At the DFT-r2SCAN level, LiSbO3 [C2/m] shows a magnetic moment of 0.00 μB per atom.

At the DFT-r2SCAN level, Mn8Fe6Si4Bi5 [Cmmm] shows a ⟨γ⟩_Wulff of 0.61 J m-2, a relative area of the most exposed facet family in the Wulff construction of 39 %, a Wulff shape flatness of 1.11, a Wulff shape elongation of 1.57, a Wulff shape sphericity Ψ of 0.85 and a formation energy ΔEf for a 5 nm crystallite of 0.119 eV/atom.

According to r²SCAN+rVV10, a (021)-oriented InBiSr2S5 surface [Cmc2_1] has a surface energy per unit area of 0.65 J m-2.

At the r²SCAN+rVV10 level, K4SnSe4 [P-421c] shows a volume per atom of 34.0 Å³/atom.

According to DFT-r2SCAN, Hf4ZnN3 [P6_3/mmc] has a magnetic moment of 0.00 μB per atom.

At the DFT-r2SCAN level, ZnGeO3 ilmenite shows a calculated VBM–CBM gap of 3.19 eV.

At the r²SCAN+rVV10 level, NdTe2 [P4/nmm] shows a mass per unit volume of 7.22 g/cm3, an energy relative to the most stable decomposition products of 12 meV per atom and an electronic density of states at the Fermi level N(EF) of 0.18 per eV per atom.

According to DFT-HSE06, Ac2O3 [Ia-3] has a formation energy from the elements of -3.42 eV/atom.